DFT results

formula & case & method & remark & initial-state Zn 1s binding-energy shift (relative to its element's mean in the defect-free film) [eV] & initial-state Zn 1s binding-energy shift (relative to the same atom without the defect) [eV] \\
\hline
amorphous In-Zn-O with In:Zn = 1:5 & Zn atom (bonded to 4 O; 3.53 Å from the defect) at interstitial H (charge -1; as a hydroxyl; nearest metals Zn at 2.3 Å, Zn at 2.3 Å, Zn at 2.5 Å, Zn at 2.5 Å and In at 2.6 Å) & r2SCAN & not checked against measurements; a learned potential made the glass; it may ionize in a larger cell; metals trap two of the electrons, and in HSE06 such forms are almost never as stable as charge +1; without the cell's charged background, about 0.2 eV higher per unit of positive charge; with the core hole its sign may differ & -0.06 & 0.11 \\
amorphous In-Zn-O with In:Zn = 1:3 & Zn atom (bonded to 4 O; 3.29 Å from the defect) at two interstitial H from a split H2 (charge 0; as one H on metal and a hydroxyl; the metals nearest to either H are Zn at 1.6 Å, Zn at 1.7 Å, Zn at 2.5 Å, Zn at 2.5 Å and In at 2.7 Å) & r2SCAN & not checked against measurements; a learned potential made the glass; includes a lasting rearrangement of the glass; with the core hole its sign may differ & -0.29 & 0.00 \\